Calculated properties

Within DFT (PBE), an isolated sheet of BiBr4Li is found to have an ionization potential (IP) of 7.05 eV.